Simulation summary

We ran PBE on the (001) surface of clinopyroxene MgGeO3 (space group C2/c) (7.6 Å film) and found that its electron affinity is 4.59 eV.